B<sub>5</sub>P<sub>2</sub>As<sub>2</sub>Sb in R3m by TASK => m<sub>h</sub>* (harmonic average over directions) 0.249 m_0
MgPtO<sub>3</sub> in Cmcm by r²SCAN (remark: doubtful) => m<sub>h</sub>* (harmonic average over directions) 2.101 m_0
ordered Ba<sub>0.25</sub>Ca<sub>0.75</sub>O in P6<sub>3</sub>/mmc by PBEsol+D3(BJ) => m<sub>h</sub>* (harmonic average over directions) 0.692 m_0
K3MgZnBiO6 in C2 by MS1 (remark: doubtful) => m<sub>h</sub>* (harmonic average over directions) 2.051 m_0